- Sn1 V1 W1 (space group I4/mmm, #139): DFT (PBEsol) electronic density of states near the Fermi level (within about 0.4 eV) 0.857 states/eV per atom
- Bi3 Cu1 Hf2 (space group P-4m2, #115): MGGAC electronic density of states near the Fermi level (within about 0.4 eV) 0.520 states/eV per atom
- Al2 Eu1 Ge2 (space group P-3m1, #164), neutral Ge-on-Al antisite defect, 30-atom cell: r2SCAN meta-GGA electronic density of states near the Fermi level (within about 0.4 eV) 1.177 states/eV per atom, spin polarisation near the Fermi level 88.66 %, net spin magnetisation per cell 41.8 μB, maximum site-projected spin moment 6.489 μB
- Hf6CrSnPb (space group P-6): rSCAN electronic density of states near the Fermi level (within about 0.4 eV) 0.786 states/eV per atom